amorphous In-Zn-O with In:Zn = 1:2, Zn atom (bonded to 4 O and 1 H; to 4 O without the defect; 1.81 Å from the defect) at interstitial H (charge -1; as H on metal; nearest metals Zn at 1.7 Å, Zn at 1.8 Å, In at 2.9 Å, Zn at 3.0 Å and Zn at 3.2 Å) by r²SCAN (remark: not checked against measurements; a learned potential made the glass; usually not the lowest form at this charge; without the cell's charged background, about 0.2 eV higher per unit of positive charge; with the core hole its sign may differ) → initial-state Zn 1s binding-energy shift (relative to its element's mean in the defect-free film) 0.16 eV, initial-state Zn 1s binding-energy shift (relative to the same atom without the defect) -0.21 eV
amorphous oxide with a metal composition of In:Ga:Zn = 5:1:6, Zn atom (bonded to 3 O; to 4 O without the defect; 2.08 Å from the defect) at an O vacancy (charge 0; the missing O was bonded to 1 In and 3 Zn; nearest metals In at 1.8 Å, Zn at 1.9 Å, Zn at 2.1 Å, Zn at 2.7 Å and Zn at 3.7 Å) by r²SCAN (remark: not checked against measurements; a learned potential made the glass; with the core hole its sign may differ) → initial-state Zn 1s binding-energy shift (relative to its element's mean in the defect-free film) 0.60 eV, initial-state Zn 1s binding-energy shift (relative to the same atom without the defect) 0.60 eV
amorphous Ga-Zn oxide (Ga:Zn = 1:1), Zn atom (bonded to 4 O; 3.34 Å from the defect) at interstitial H (charge -1; as H on metal; nearest metals Ga at 1.5 Å, Zn at 2.8 Å, Zn at 2.9 Å, Ga at 3.1 Å and Ga at 3.2 Å) by r²SCAN (remark: not checked against measurements; a learned potential made the glass; usually not the lowest form at this charge; without the cell's charged background, about 0.2 eV higher per unit of positive charge; with the core hole its sign may differ) → initial-state Zn 1s binding-energy shift (relative to its element's mean in the defect-free film) 0.29 eV, initial-state Zn 1s binding-energy shift (relative to the same atom without the defect) -0.01 eV
amorphous Ga-Zn-O with Ga:Zn = 1:5, Zn atom (neighbours O at 1.90, 1.97 and 2.06 Å; H at 1.63 Å; nearest metal Zn at 2.83 Å; 1.63 Å from the defect) at an O vacancy holding one H (charge +1; as H on metal; the missing O was bonded to 1 Ga and 2 Zn; nearest metals Zn at 1.7 Å, Zn at 1.9 Å, Ga at 2.4 Å, Zn at 2.8 Å and Zn at 2.8 Å) by r²SCAN (remark: not checked against measurements; a learned potential made the glass; without the cell's charged background, about 0.2 eV higher per unit of positive charge; with the core hole its sign may differ) → initial-state Zn 1s binding-energy shift (relative to its element's mean in the defect-free film) 0.89 eV, initial-state Zn 1s binding-energy shift (relative to the same atom without the defect) 0.85 eV
amorphous In-Zn-O with In:Zn = 1:5, Zn atom (bonded to 4 O; 2.59 Å from the defect) at interstitial H (charge -1; as a hydroxyl; nearest metals Zn at 2.4 Å, Zn at 2.4 Å, Zn at 2.6 Å, Zn at 2.8 Å and In at 2.9 Å) by r²SCAN (remark: not checked against measurements; a learned potential made the glass; it may ionize in a larger cell; metals trap two of the electrons, and in HSE06 such forms are almost never as stable as charge +1; without the cell's charged background, about 0.2 eV higher per unit of positive charge; with the core hole its sign may differ) → initial-state Zn 1s binding-energy shift (relative to its element's mean in the defect-free film) 0.44 eV, initial-state Zn 1s binding-energy shift (relative to the same atom without the defect) 0.43 eV
amorphous oxide with a metal composition of In:Ga:Zn = 1:3:6, Zn atom (bonded to 2 O and 1 H; to 3 O without the defect; 1.45 Å from the defect) at an O vacancy holding one H (charge -1; as H on metal; the missing O was bonded to 1 Ga and 3 Zn; nearest metals Zn at 1.5 Å, Ga at 1.7 Å, Zn at 2.0 Å, Zn at 2.3 Å and Ga at 3.4 Å) by r²SCAN (remark: not checked against measurements; a learned potential made the glass; metals trap two of the electrons, and in HSE06 such forms are almost never as stable as charge +1; without the cell's charged background, about 0.2 eV higher per unit of positive charge; with the core hole its sign may differ) → initial-state Zn 1s binding-energy shift (relative to its element's mean in the defect-free film) 0.78 eV, initial-state Zn 1s binding-energy shift (relative to the same atom without the defect) 0.11 eV
amorphous Ga-Zn-O with Ga:Zn = 1:2, Zn atom (bonded to 4 O; 2.10 Å from the defect) at an O vacancy holding one H (charge +1; as H on metal; the missing O was bonded to 1 Ga and 2 Zn; nearest metals Ga at 1.7 Å, Zn at 2.0 Å, Zn at 2.1 Å, Ga at 3.0 Å and Zn at 3.4 Å) by r²SCAN (remark: not checked against measurements; a learned potential made the glass; without the cell's charged background, about 0.2 eV higher per unit of positive charge; with the core hole its sign may differ) → initial-state Zn 1s binding-energy shift (relative to its element's mean in the defect-free film) 0.81 eV, initial-state Zn 1s binding-energy shift (relative to the same atom without the defect) 0.83 eV